At the r2SCAN+D3(BJ) level, Sc$_{3}$BrCl$_{2}$I$_{6}$ (Cm, no. 8) shows a mean distance from Br to its nearest neighbour of 2.419 Å and a mean distance from Cl to its nearest neighbour of 2.270 Å.

According to GAM, Si$_{3}$Ge$_{7}$ (R3m, no. 160) (+2% (0001) biaxial strain) (remark: doubtful: the gap is so narrow that the bands may be crossed or inverted) has a calculated band gap of 0.12 eV.

At the HSE level, LaPtSn (P-6m2, no. 187) (-2.4% (11-20) biaxial strain) shows a calculated band gap of 0.00 eV.

According to LDA, tellurium (Pm-3m, no. 221) (pressurized to 3 GPa) has a density of states within about 0.2 eV of the Fermi level of 0.521 states/eV per atom, a mean Fermi velocity of 16.54 10⁵ m/s, a Drude plasma energy (mean over directions) of 11.30 eV and a resistivity times mean free path, ρλ (mean over directions) of 6.400 10⁻¹⁶ Ω m².

According to DD-r2SCANH, CsI2 (C2/m) (+2% biaxial strain in the (100) plane) has a calculated band gap of 3.31 eV.

According to MACE-MPA-0 (machine-learned potential), Ca2MgO3 (P-3m1) has a formation energy of -2.94 eV/atom.

According to r2SCAN+D3(BJ), zinc tantalate (C2/m, no. 12) has a lowest optical phonon at the zone centre (negative if imaginary) of -111.0 cm⁻¹, a mean electronic relative permittivity of 4.266 and a long-wavelength refractive index (mean over directions) of 2.065.

At the r²SCAN level, Rb$_{4}$STe (R-3m, no. 166) (remark: without LO-TO splitting) shows a highest zone-center phonon frequency of 163 cm-1.

At the r²SCAN level, TiTa3Si2 (Fmm2) shows a density of 11.31 g/cm³, a mean distance to the nearest neighbour of 2.586 Å, a lattice constant a of 5.016 Å, a lattice constant b of 8.726 Å, a lattice constant c of 8.683 Å and a mean distance from the Ti site to its 15 nearest neighbours of 3.003 Å.

At the AM05 level, KLuO$_{2}$ (P6$_{3}$/mmc, no. 194) shows a hole mass (harmonic mean over directions) of 1.217 m_e.

According to HISS, inverse Heusler Fe$_{2}$CoSi (F-43m, no. 216) (remark: doubtful) has a volume of 11.7 Å³/atom.

According to rSCAN, GaAl$_{2}$P$_{2}$Sb (I-4m2, no. 119) (-3.6% [001] uniaxial strain) has a volume of 22.8 Å³/atom.